Computed values

1. tetragonal AgPbSeF (P4/nmm), under biaxial strain of -0.5% in the (001) plane: DFT (PBEsol) lowest optical phonon at the zone centre (negative if imaginary) 39.88 cm⁻¹, mean electronic relative permittivity 10.41, long-wavelength refractive index (mean over directions) 3.227
2. trigonal Bi<sub>2</sub>STeBr<sub>2</sub> (P3m1): HSE06+D3 lowest optical phonon at the zone centre (negative if imaginary) 15.76 cm⁻¹